When orthorhombic SmRhIn2 (Cmcm, #63) is calculated with r²SCAN, the formation energy per atom is -0.7 eV per atom.

When monazite-type BiPO4 (P21/c) is calculated with r2SCAN, with faces that a learned potential relaxed and DFT didn't, the E_f (5 nm NP, from slabs relaxed by MLIP, not DFT) is -2.023 eV per atom.

We ran r²SCAN on monoclinic Cu8Zn2Si (C2/m, #12) and found that its net magnetic moment μ is 0.0 μB/atom.

We ran r²SCAN on Sr5Nb4O15 (P-3c1) and found that its energy to create one oxygen vacancy on a crystal facet is 5.37 eV.

When monoclinic Gd(OH)2Cl (P21/m, #11) is calculated with r²SCAN (remark: the magnetic order is undecided), the net magnetic moment μ is 1.2 μB/atom.

We ran a fit to the RPA's screening (on r2SCAN's bands) on Cu4Mo5O17 (P-1) and found that its range-separation parameter of the model dielectric function is 1.32 Å⁻¹.

When monoclinic Sc6As2S (C2/m, #12) is calculated with r2SCAN+rVV10, the net magnetic moment μ is 0.0 μB/atom.

When RbNbOI4 (C2) is calculated with r²SCAN, the calculated VBM–CBM gap is 1.1 eV.

When Ga3Ir(NO2)4(NO3)16 (P1) is calculated with r²SCAN, the formation energy per atom is -0.3 eV per atom.

We ran r2SCAN+rVV10 on the (120) surface plane of orthorhombic CsKSnBi (Pbcm, #57) and found that its workfunction is 1.9 eV.

We ran r2SCAN, against HSE06's band edges on Lu substituting for Ti in triclinic Ti2ON2 (P1, #1) and found that its donor level below the CBM is 1.23 eV, its acceptor ionization energy ΔE_A from the valence band edge is 0.87 eV and its deepest defect level measured from the nearest band edge is 0.87 eV.

When the (001) surface plane of tetragonal TlLaTe4 (P4/nbm, #125) is calculated with r²SCAN (remark: may be polar), the E_surf is 0.3 J/m2.

When tetragonal Tb5Zn4Tl (P4/mmm, #123) is calculated with r²SCAN, the atomic volume is 23 A^3/atom.

When monoclinic LiLuW2O8 (P2/c, #13) is calculated with r²SCAN, the shear modulus G is 46 GPa and the E-modulus is 121 GPa.

When La5Ge3 (P63/mcm) is calculated with r²SCAN, the D_calc is 6.17 g cm⁻³, the energy relative to the most stable decomposition products is 45 meV atom⁻¹, the atomisation energy per atom is 4.72 eV per atom and the DOS(E_F) is 0.68 per eV per atom.

We ran r²SCAN on rhombohedral VMoO3 (R3c, #161) and found that its D_calc is 6.12 g cm⁻³, its energy relative to the most stable decomposition products is 52 meV atom⁻¹ and its atomisation energy per atom is 5.99 eV per atom.

We ran rev-vdW-DF2 on monoclinic Ga7AsSe20 (Cm, #8) and found that its D_calc is 5.02 g cm⁻³ and its energy relative to the most stable decomposition products is 41 meV atom⁻¹.

When the (100) surface plane of orthorhombic Ag2CdSiSeS3 (Pmn21, #31) (slab: large) is calculated with the study of adsorption in HSE06+D4 (starting from r2SCAN's structures) (remark: at this coverage), the adsorption energy ΔE_H calculated with HSE06+D4 is 0.83 eV.

When the (211) surface plane of cubic zirconium dialuminide (Fd-3m, #227) is calculated with r²SCAN, the E_surf is 1.8 J/m2.

We ran r2SCAN+rVV10 on rhombohedral titanium(IV) selenide (R-3m, #166) and found that its D_calc is 4.70 g cm⁻³, its energy relative to the most stable decomposition products is 30 meV atom⁻¹, its atomisation energy per atom is 4.71 eV per atom and its DOS(E_F) is 0.18 per eV per atom. Experiment gives TiSe2 (P-3m1) a cohesive energy of 4.49 eV per atom (heats of formation). Experiment gives TiSe2 (hexagonal, P-3m1) a density of 5.26 g/cm³.

We ran r²SCAN on the (10-17) surface plane of rhombohedral Lu2Fe3Al (R-3m, #166) and found that its workfunction is 3.5 eV.

We ran r²SCAN on orthorhombic ScPt2Si (Cmcm, #63) and found that its shear modulus G is 78 GPa and its E-modulus is 206 GPa.

We ran r²SCAN on the (010) surface plane of orthorhombic AgPtAsS2 (Cmc21, #36) (remark: on (010), C next to Ag, H to S) and found that its r²SCAN barrier height ΔE‡ for dissociating adsorbed CH4 is 1.86 eV, its E_a(CH4(g) dissociative adsorption, r2SCAN) is 1.711 eV, its dissociative chemisorption energy of CH4 with fragments on neighbouring sites at the r²SCAN level is 1.43 eV and its r²SCAN transition state energy for dissociative chemisorption of CH4 is 1.71 eV.

When tetragonal LiGdCuTe4 (P4/nmm, #129) is calculated with r2SCAN+rVV10, the shear modulus G is 12 GPa and the E-modulus is 32 GPa.

We ran r²SCAN on triclinic FeBe8Si7As12P4 (P1, #1) (remark: the magnetic order is undecided) and found that its maximum on-site magnetic moment is 3.25 Bohr magnetons, its spontaneous magnetization is 0.08 T, its absolute value of the spin polarization at E_F is 100 % and its energy change from FM to the most stable non-FM ordering is 16 meV per magnetic atom.

We ran r²SCAN on orthorhombic Fe3B2 (Cmmm, #65) and found that its formation energy per atom is -0.2 eV per atom.

When orthorhombic Nb6V3Ni3C2 (Imm2, #44) is calculated with r²SCAN, the D_calc is 7.91 g cm⁻³, the energy relative to the most stable decomposition products is -6 meV atom⁻¹, the atomisation energy per atom is 6.22 eV per atom and the DOS(E_F) is 0.60 per eV per atom.

When orthorhombic lithium orthothiosilicate (Cmcm, #63) is calculated with r2SCAN+rVV10, the net magnetic moment μ is 0.0 μB/atom.

We ran r²SCAN on MnCo2Ga3 (P4/mmm) and found that its D_calc is 8.52 g cm⁻³, its energy relative to the most stable decomposition products is 51 meV atom⁻¹, its atomisation energy per atom is 3.71 eV per atom and its DOS(E_F) is 0.45 per eV per atom.

When the (110) surface plane of orthorhombic LaAgAl2 (Cmcm, #63) is calculated with r²SCAN, the workfunction is 3.0 eV.

When a neutral vacancy on the Se sublattice in orthorhombic Nb2Pd3Se8 (Pbam, #55) (under selenium-rich conditions) is calculated with r²SCAN, the defect formation enthalpy ΔH_f is 2.1 eV.

When Sr2Ta2O7 (Cmcm) is calculated with r²SCAN, the D_calc is 6.99 g cm⁻³, the energy relative to the most stable decomposition products is -11 meV atom⁻¹ and the atomisation energy per atom is 6.88 eV per atom.